Calculated properties

Formula  System  Theory  Remark  Result
MoF adsorbed on the Mo (111) facet  -  RPBE//rev-vdW-DF2  the same calculation in rev-vdW-DF2 missed its lab check  E_form (ref. Mo(s), HF(g), H2(g)) -1.38 eV
Ru(C2H5) adsorbed on the Ru (10-15) facet  -  optB88-vdW//rev-vdW-DF2  the same calculation in rev-vdW-DF2 missed its lab check  E_form (ref. Ru(s), CH4(g), H2(g)) 0.88 eV
Cl on O's site in amorphous InGaZnO4 of low density (5.24 g/cm³)  at an O site originally bonded to Zn at 1.99 Å, Zn at 2.00 Å, In at 2.05 Å, In at 2.16 Å, Fermi level at the conduction band minimum, against ½Cl2 and ½O2  HSE06  a learned potential made the glass; not checked against measurements; one site in one model; the ion has left its site, so it's more like an interstitial near a neutral vacancy  ΔE_f (charge -1) 2.71 eV